orthorhombic Hg2 S3 Zn1 in No. 36 / r2SCAN+rVV10 / V/N: 23 Å^3/atom
rhombohedral O12 Sb1 Sc6 in No. 148, (0001) facet / DFT (r2SCAN) / E_surf: 0.9 J m-2
monoclinic Ga1 Pt1 Ta1 Te5 in No. 11 / r2SCAN+rVV10 / ρ_calc: 8.17 g cm⁻³ / energy above the lowest-energy combination of other phases: 50 meV per atom / E_coh per atom: 4.13 eV atom⁻¹ / density of states at the Fermi level: 0.29 per eV per atom
orthorhombic Ag2 Ca1 O5 Y2 in No. 71 / DFT (r2SCAN) / ρ_calc: 5.80 g cm⁻³ / energy above the lowest-energy combination of other phases: 126 meV per atom / E_coh per atom: 5.53 eV atom⁻¹
LiCo2Rh in P3m1 / DFT (r2SCAN) (remark: the magnetic order is undecided) / total magnetic moment per atom: 0.9 μB/atom
orthorhombic Cr5 N4 Zn1 in No. 63 / DFT (r2SCAN) / maximum local moment m_max: 2.36 Bohr magnetons / J_s: 0.00 T / unsigned degree of spin polarisation at E_F: 0.00 % / energy of the lowest non-ferromagnetic order relative to the ferromagnetic state: -228 meV per magnetic atom
cubic H4 Li1 Pd2 in No. 227 / DFT (r2SCAN) / total magnetic moment per atom: 0.0 μB/atom
rhombohedral Ag1 F2 Na1 in No. 166 / DFT (r2SCAN) / V/N: 13 Å^3/atom